Simulation summary

formula, symmetry, system, functional, remark, result
RhBaTeO6, "P312, No. 149", -, GGA-PBEsol, -, net moment 0.11 μB/atom
PdPtTiMg, "F-43m, No. 216", "neutral Pt-on-Mg antisite defect (PtMg), 32-atom supercell", rev-vdW-DF2, -, density of states within about 0.4 eV of the Fermi level 0.797 states/eV per atom
ZrPtZn2, F-43m, "Al substituting for Zn (next to 4 Pt and 4 Zn), 1 in 16", PET-OMat-S (machine-learned potential), -, substitution energy -0.64 eV
InHf4MgN2, "P-6m2, No. 187", -, r2SCAN+SOC, -, density of states within about 0.2 eV of the Fermi level 0.398 states/eV per atom
In4Sc2Ag5Pd, I4mm, -, vdW-DF-cx, doubtful: it includes the strain energy of another functional's geometry, energy of formation -0.23 eV/atom
CsKNiCl5, Imm2, -, r²SCAN, doubtful: the cell and its end members may not have kept one structure, energy of mixing from K2NiCl5 and Cs2NiCl5 in the I4mm structure 11.61 meV/atom
Ga5In3P8, "Amm2, No. 38", "neutral interstitial Li (Li_i), 32-atom simulation cell, with respect to the elemental phases", r2SCAN+D4, -, defect formation energy 0.65 eV
MgLaNi2Ga2, P-3m1, "neutral Mg-on-Ni antisite, 24-atom cell", r²SCAN, -, density of states within about 0.4 eV of the Fermi level 0.576 states/eV per atom
Co5Hf4Y, "P4/mmm, No. 123", -, HSE, -, calculated band gap 0.00 eV
Sn4AuPd6Cu, "P-3m1, No. 164", -, HSE, doubtful: it includes the strain energy of another functional's geometry, energy of formation -0.57 eV/atom
InPt2Ba, "P63/mmc, No. 194", -, HSE, doubtful, density of states within about 0.4 eV of the Fermi level 0.323 states/eV per atom
YZn4Ga2, Cmmm, "(110) surface, 11.6 Å film", r²SCAN, -, density of states within about 0.2 eV of the Fermi level 0.333 states/eV per atom